Ba2 Hf3 O8 (C2/m), La on the Ba site, Δμ at the growth limit of lowest defect ΔH_f; r2SCAN with HSE06 band edges (remark: further charges may be stable); formation energy with Fermi level in mid gap -1.60 eV
Au2 Bi6 Pt1 (P-31m), 197Au Mössbauer spectroscopy; r2SCAN+rVV10; quadrupole splitting (Au) -0.27 mm/s; field gradient Vzz (Au) -2.58 ×10²¹ V/m²; field gradient's asymmetry (Au) 0.00
CaMg3(CO3)4 (R32), at 600 K; DFT-r2SCAN; lattice thermal conductivity (a) 2.5 W/(m K); lattice thermal conductivity (b) 2.5 W/(m K); lattice thermal conductivity (c) 2.7 W/(m K)
C2 Ca1 Co1 (Amm2); DFT-r2SCAN; quadrupole coupling size (Co) 86.0 MHz; highest NQR line (Co) 16.7 MHz; field gradient Vzz (C) -3.72 ×10²¹ V/m²; field gradient's asymmetry (C) 0.78
Fe1 Ir1 Ni1 W1 (I-4m2); r2SCAN with spin–orbit coupling; orbital moments (spins along c, W) 0.041 μB; orbital moments (spins along c, Ni) -0.015 μB; orbital moments (spins along a, W) 0.006 μB
Nb2PdAu (P4/mmm); DFT-r2SCAN; field gradient's asymmetry (Nb) 0.57
Cu1 La3 Si2 (Pnma); DFT-r2SCAN; Curie temperature 154 K; mean field temperature 344 K; Curie Weiss temperature 324 K
Al1 Ge1 P1 (P3m1), H interstitial; DFT-HSE06; transition level above valence band (+1/-1) 0.57 eV; transition level below conduction band (+1/-1) 0.72 eV
BaOsF6 (R-3); DFT-r2SCAN; quadrupole coupling size (Os) 1090 MHz; highest NQR line (Os) 545 MHz
SiN1.333 glass, Os on the Si site, site-averaged; DFT-HSE06 (remark: this method failed its lab check in oxides; a learned potential made the glass); effective correlation energy U (charge +1) 1.17 eV; effective correlation energy U (charge 0) 1.22 eV; effective correlation energy U (charge -1) 0.67 eV
IrF3(10-14)/trigonal GeO2(10-11) junction; r2SCAN+rVV10; work of separation 1.69 J/m²; interface dipole -0.26 eV
InGaZnO4 glass, Cr on the In site; DFT-HSE06 (remark: this method missed its lab check; a learned potential made the glass); standard deviation over sites of the vertical level above valence band (charge +3 to +2) 0.40 eV
Mo1 O6 Te1 Zn1 (P21212), vacancy on the Mo sublattice, Δμ at the growth limit of lowest defect ΔH_f; r2SCAN+rVV10 with HSE06 band edges; formation energy with Fermi level in mid gap 4.43 eV
rock-salt ScN (Fm-3m), S on the N site, Δμ at the growth limit of lowest defect ΔH_f; r2SCAN with HSE06 band edges (remark: further charges may be stable); formation energy with Fermi level in mid gap 0.52 eV
Br3 I2 K6 (C2/m); r2SCAN+rVV10; magnetic moment 0.00 μB per atom
FeCoIr3 (R3m); r2SCAN with spin–orbit coupling; orbital moments (spins along c, Co) 0.105 μB; orbital moments (spins along a, Fe) 0.085 μB; orbital moments (spins along a, Co) 0.064 μB
Au1 I4 O12 Rb1 (C2); DFT-r2SCAN; rms displacement along one axis at 298 K (Rb) 0.143 Å; rms displacement along one axis at 298 K (Au) 0.102 Å; rms displacement along one axis at 298 K (I) 0.109 Å; rms displacement along one axis at 298 K (O) 0.140 Å
orthorhombic Zr2WO4(PO4)2, Nb on the Zr site, Δμ at the growth limit of lowest defect ΔH_f; r2SCAN with HSE06 band edges (remark: further charges may be stable); formation energy with Fermi level in mid gap -0.17 eV
LaYNb (P4/nmm); DFT-r2SCAN; field gradient Vzz (La) -4.64 ×10²¹ V/m²; field gradient's asymmetry (La) 0.00; quadrupole coupling size (La) 23.1 MHz; highest NQR line (La) 4.96 MHz; field gradient Vzz (Y) -2.74 ×10²¹ V/m²
MgMoTeO6 (P21212), at 300 K; r2SCAN+rVV10; frequency below which heat is carried in 100 nm grains (50%) 65 cm-1; frequency below which heat is carried in 100 nm grains (90%) 251 cm-1
MnRhSbO6 (C2/c); r2SCAN+U; electrons per atom (filled shells, Sb 5p) 1.0; band centre from the Fermi level (filled shells, Sb 5p) -5.88 eV; electrons per atom (filled shells, O 2p) 4.9; band centre from the Fermi level (filled shells, O 2p) -3.83 eV
CaCo2P2 (I4/mmm); r2SCAN with spin–orbit coupling; orbital moments (spins along c, Co) 0.023 μB; orbital moments (spins along a, Co) 0.012 μB
Sc3InN(110)/LaYO3(001) junction; r2SCAN+rVV10; interface dipole 1.96 eV
Al1 Sc5 (Cmmm); DFT-r2SCAN; electrons outside the atoms per formula unit 0.32
As1 Mn3 (Cmcm); DFT-r2SCAN; vibrational free energy (200 K) 8 meV/atom
Rb (Im-3m); B3LYP (remark: from a calculation that gave no moduli); elastic constant C11 2.5 GPa; elastic constant C12 2.5 GPa; elastic constant C13 2.5 GPa; elastic constant C33 2.5 GPa; elastic constant C44 1.1 GPa; elastic constant C66 1.1 GPa; vs experiment: C11 2.96 GPa (bcc), C12 2.44 GPa (single crystal, 298 K), C44 1.71 GPa (cubic, single crystal, 170 K)
Au2 Ge1 Si1 Y2 (P3m1); DFT-r2SCAN; field gradient Vzz (Ge) 1.57 ×10²¹ V/m²; quadrupole coupling size (Ge) 7.45 MHz; highest NQR line (Ge) 1.24 MHz
Al9 Ca1 Ir2 (P6/mmm), 193Ir Mössbauer spectroscopy; DFT-r2SCAN; quadrupole splitting (Ir) -0.67 mm/s; field gradient Vzz (Ir) -4.33 ×10²¹ V/m²; field gradient's asymmetry (Ir) 0.00
chalcopyrite CuBSe2, B interstitial, Δμ at the growth limit of lowest defect ΔH_f; r2SCAN with HSE06 band edges (remark: further charges may be stable); formation energy with Fermi level at valence band top (charge +1) 2.26 eV; formation energy with Fermi level at valence band top (charge 0) 3.35 eV; formation energy with Fermi level at valence band top (charge -1) 4.42 eV; formation energy with Fermi level at valence band top (charge -2) 6.27 eV; formation energy with Fermi level at valence band top (charge -3) 8.35 eV
Au1 Mn2 Pd2 (C2/m), 197Au Mössbauer spectroscopy; DFT-r2SCAN; quadrupole splitting (Au) -1.50 mm/s; field gradient Vzz (Au) -12.4 ×10²¹ V/m²; field gradient's asymmetry (Au) 0.96
stannite-type Cu2ZnSnS4, neutral vacancy on the Sn sublattice, in the tin-rich limit; DFT-r2SCAN (remark: ends as Cu on Sn's site beside a vacancy of Cu); formation energy 2.30 eV
Ga1 Hf1 Ir1 Sc1 (P4mm); DFT-r2SCAN; quadrupole coupling size (Hf) 336 MHz; highest NQR line (Hf) 72.0 MHz; field gradient Vzz (Ir) -9.06 ×10²¹ V/m²; field gradient's asymmetry (Ir) 0.00; quadrupole coupling size (Ir) 179 MHz; highest NQR line (Ir) 89.3 MHz